Calculated properties

BaBiIO6 (P312) by DFT (r2SCAN) -> electron band mass 2.60 m_0
C6H8Li2O4 (P-1) by r²SCAN+rVV10 -> electron band mass 17.00 m_0
Y2LaNa3Te6 (C2/m) by r²SCAN+rVV10 -> electron band mass 0.50 m_0
BaSiAs2 (C2/c) by r²SCAN+rVV10 -> electron band mass 0.40 m_0
C14H13IN2PdS (P-1) by r²SCAN+rVV10 -> electron band mass 16.00 m_0
PmF3 (promethium trifluoride) (I4/mmm) by DFT (r2SCAN) -> electron band mass 0.56 m_0
BaGeS3 (C2/m) by r²SCAN+rVV10 -> electron band mass 1.10 m_0
YScSe3 (C2/m) by r²SCAN+rVV10 -> electron band mass 0.44 m_0